DFT results

## CSi2O6 (C222)
DFT-PBEsol results
enthalpy of formation: -2.18 eV/atom

## SnGeSb4Te8 (R-3m), at p = 4.5 GPa
rev-vdW-DF2 results
relative change in volume ΔV/V0: -8.645 %

## Hf2TiCrN4 (P2/m), +1.5% isotropic strain within the (100) plane
DFT-PBEsol results
electronic density of states near the Fermi level (within about 0.4 eV): 0.437 states/eV per atom
maximum local spin moment: 1.908 μ_B

## ordered Sc0.75Al0.25N (P-43m), +0.75% uniaxial strain parallel to [110]
SevenNet-0+D3(BJ) (machine-learned potential) results
volume per atom: 13.3 Å³ per atom

## CuScO2 (P3m1), at p = 4 GPa
DFT-PBE results
volumetric mass density: 4.801 g cm⁻³
mean nearest-neighbour distance: 2.095 Å
⟨dNN⟩ (Sc site, 4-fold coordination): 2.104 Å

## InBAsN (R3m)
PBE+D3(BJ) results
volumetric mass density: 5.968 g cm⁻³
mean nearest-neighbour distance: 1.837 Å
lattice constant a: 3.462 Å
c-axis lattice parameter: 17.25 Å
mean radius of the first coordination shell around the nitrogen site: 1.516 Å

## Mg2TiGeO6 (R3)
DFT-PBEsol results
theoretical Eg^dir: 3.187 eV

## La3ScGe3 (P-6m2), at p = 1.5 GPa
DFT (LDA) results
relative change in volume ΔV/V0: -2.296 %